w-aluminum nitride, silicon-for-aluminum substitution paired with an aluminum vacancy (Si_Al–V_Al), charge 0, spin 1, about C1 symmetry, nucleus: Al with 4 N at 1.87 to 1.90 Å, 1.87 Å from the atom with the most spin / DD-PBE0 on HSE06 geometries (remark: the isotropic part lacks core polarization) / isotropic ²⁷Al hyperfine coupling a -14.2 MHz / axial ²⁷Al hyperfine coupling b (A∥ = a + 2b) 0.51 MHz
sapphire (alumina), chromium-for-aluminum substitution (Cr_Al), charge -1, spin 2, about C1 symmetry, nucleus: Al with 6 O at 1.86 to 1.99 Å, 3.46 Å from the atom with the most spin / DFT-HSE06 (remark: the isotropic part lacks core polarization) / isotropic ²⁷Al hyperfine coupling a 2.72 MHz / axial ²⁷Al hyperfine coupling b (A∥ = a + 2b) 0.59 MHz